DFT results

compound	space group	system	functional	remark	result
Sr2LaTaO6	C2/m	-2% biaxial strain in the (001) plane	MACE-MPA-0 (machine-learned potential)	-	energy relative to the unstrained structure 6.512 meV/atom; average in-plane stress (tensile positive) -3.372 GPa
Ag2GeSTe2	Cmc21, no. 36	+1.6% uniaxial deformation along [100]	LAK	-	V/N 30 Å^3/atom
intermetallic ZrCdAl2	P4/mmm, no. 123	-	HSE06	-	V/N 18 Å^3/atom
intermetallic AuCuPdSn	Ama2, no. 40	-	PET-OMAD-S (machine-learned potential)	-	V/N 16 Å^3/atom
Sc4PAsSb2	P2/m	-	r2SCAN	-	average DOS within approximately ±0.2 eV of the Fermi level 0.162 states/eV per atom
intermetallic Au4AgGa	Cmmm, no. 65	at the lattice parameters of Au4CuGa	HSE12	doubtful: it relaxed to a cell whose proportions differ from the given one's by over 8%	computed band gap 0.0 eV
intermetallic MoNi7	Fm-3m, no. 225	under biaxial strain of -3% in the (001) plane	PBEsol+DMFT	-	highest long-lived on-site d-electron moment in the paramagnetic (PM) phase 0.401 Bohr magnetons; maximum short-time (τ = 0) d-shell moment 1.788 Bohr magnetons; quasiparticle mass renormalization 1.782
Ba2Sr2TiGeS8	Pm	-	HSE06	-	average of the 4 shortest interatomic distances from the Ti site 2.237 Å
Cd2Zn2S3Se	R3m, no. 160	-	HSE06	-	computed direct gap E_g,dir 2.204 eV
N3I	Cmc21	at 4 GPa	SOGGA11-X	-	computed direct gap E_g,dir 4.375 eV
intermetallic MgTiAg4	Cmmm, no. 65	-	SevenNet-0 (machine-learned potential)	-	formation energy 0.0 eV atom⁻¹
In3AlSb4 (indium aluminum antimonide)	Pmm2, no. 25	-	SCAN0	doubtful: it includes the strain energy of another functional's geometry	energy relative to the I-42m ordering 2.738 meV/atom